H-Si(110) surface with each top Si atom singly terminated, etch step (*Si)(*SiH)SiF2 + HF(g) + NH3(g) → (*SiH)SiF3 + *SiH + NH3(g) (HF breaking the Si-Si back bond, with NH3 as the proton's relay; once the site has reacted with 1 HF), cell area 1.25 nm² / rev-vdW-DF2//r²SCAN+rVV10 (remark: r2SCAN+rVV10 missed its lab check on barriers) / activation barrier (from an intermediate) 0.20 eV / transition-state energy (relative to the separated reactants) -0.86 eV / reverse barrier (from the adsorbed products) 1.21 eV / overall barrier (largest rise from any state to a later one, desorption included) 0.25 eV